Computed values

Compound & Case & Theory & Remark & Charge-state transition level (+2/0) under the CBM [eV] & Energy separation E$_{C}$ − E$_{T}$ for the +2/0 transition, each charge state having made any downhill hop [eV] \\
\hline
vacant O site in amorphous InGaZnO$_{4}$ (270 K/ps quench) & mean of the values at the individual sites & HISS & a learned potential made the glass; not checked against measurements; some of its traps are shallow in r2SCAN, and may ionise in a larger cell & 0.17 & 0.16 \\